Within HSE06 on r2SCAN geometries, an O atom (bonded to 2 Ga and 1 Zn; 2.92 Å from the defect) at an O vacancy holding one H (charge +1; as H on metal; the missing O was bonded to 2 In and 1 Ga; nearest metals Ga at 1.8 Å, In at 2.3 Å, In at 2.4 Å, Ga at 3.3 Å and Zn at 3.4 Å) in a-InGaZnO$_{4}$ (low density, 4.75 g/cc) (remark: such values missed their lab check; a learned potential made the glass) is found to have a quadrupole coupling C_Q of ¹⁷O of 5.86 MHz.